First-principles data

crystal; space group; method; a-axis length [Å]; c [Å]; density ρ [g/cc]; mean nearest-neighbour (NN) spacing [Å]
tetragonal KRbRuO₂Cl₄; I4̄m2, No. 119; r2SCAN meta-GGA; 7.123; 8.816; 2.966; 2.386